Simulation summary

a-HfO2 surface, no adsorbates, etch step *HfF + HF(g) → *HfF-F + H (on 1 O), where F is shared with Hf (HF splitting its H-F bond; once the site has reacted with 1 HF), 1.19 nm² cell by r2SCAN+rVV10 (remark: one patch of a glass that a learned potential made) -> Hf-F separation at the saddle point (bond formed in the reaction) 2.41 Å, F-H separation at the saddle point (bond broken in the reaction) 1.16 Å, lower bound on the imaginary-mode wavenumber of the transition state 475 cm-1